{"formula": "Sn₂Ag₃Li₃", "sg": "Pmmm, #47", "case": "Zn_{Ag} (site 1 of 3), doped with 16.7% zinc", "xc": "DFT-PBEsol", "a [angstrom]": 4.130, "b-axis length [angstrom]": 4.198, "length of lattice vector c [angstrom]": 7.992, "mean dopant-site bond length (CN = 12) [angstrom]": 2.884, "volumetric strain based on volume per atom [%]": -0.493}
{"formula": "boron monophosphide", "case": "(110)-oriented film, with a thickness of about 8 Å", "xc": "DFT (LDA)", "a [angstrom]": 3.173, "b-axis length [angstrom]": 4.487, "average nearest-neighbor distance [angstrom]": 1.905, "separation of the outermost nuclei along the surface normal [angstrom]": 6.627}
{"formula": "AlBAsSb", "sg": "R3m", "xc": "DFT (r2SCAN)", "a [angstrom]": 3.870, "length of lattice vector c [angstrom]": 19.67}
{"formula": "InTl", "sg": "R3̄m, #166", "case": "Ag_{Tl}, site fraction 1/16", "xc": "DFT-PBE", "a [angstrom]": 3.443, "length of lattice vector c [angstrom]": 16.96, "mean dopant-site bond length (CN = 12) [angstrom]": 3.358, "volumetric strain based on volume per atom [%]": -1.790}
{"formula": "Cu₂AgNi", "sg": "P2₁/m, #11", "xc": "DFT-PBEsol", "a [angstrom]": 4.544, "b-axis length [angstrom]": 2.639, "length of lattice vector c [angstrom]": 8.493, "conventional unit cell angle β [°]": 100.5}
{"formula": "CrMo₃N₄", "sg": "P6̄m2, #187", "case": "Cu_{Cr}, site fraction 1/4", "xc": "DFT-PBEsol", "a [angstrom]": 2.808, "length of lattice vector c [angstrom]": 11.05, "mean dopant-site bond length (CN = 6) [angstrom]": 2.127, "volumetric strain based on volume per atom [%]": 1.079}
{"formula": "ordered SnS₁.₅Te₀.₅", "sg": "R3̄m, #166", "case": "P_{S}, site fraction 1/12", "xc": "DFT-PBEsol", "a [angstrom]": 7.759, "length of lattice vector c [angstrom]": 17.48, "mean dopant-site bond length (CN = 3) [angstrom]": 2.604, "volumetric strain based on volume per atom [%]": 0.928}
{"formula": "Al₂W₃TiC₂", "sg": "P3̄m1, #164", "case": "O_{C} (site 1 of 3), doped with 8.33% oxygen", "xc": "DFT-PBEsol", "a [angstrom]": 2.990, "length of lattice vector c [angstrom]": 27.05, "mean dopant-site bond length (CN = 6) [angstrom]": 2.124, "volumetric strain based on volume per atom [%]": -0.012}